Compound  System  Theory  Total cobalt spin population [electrons]  Total gallium spin population [electrons]  Total nitrogen spin population [electrons]
GaN (gallium(III) nitride)  Co substituting for Ga (Co_Ga), spin-5/2 defect with charge +1 in a roughly C_3v configuration  PBEsol on HSE06 geometries  2.89  0.22  1.89